First-principles data

Calculations on Ta6N2H in P-31m with r²SCAN yield a volume per atom of 13 Å³ per atom.

With r²SCAN, we obtain for NiBN in P-3m1 a volume per atom of 9 Å³ per atom.

With rev-vdW-DF2, we obtain for Ti<sub>2</sub>CCl<sub>2</sub> in R-3m a volume per atom of 15 Å³ per atom.

Calculations on Hf<sub>4</sub>CP in R3m with r²SCAN yield a volume per atom of 18 Å³ per atom.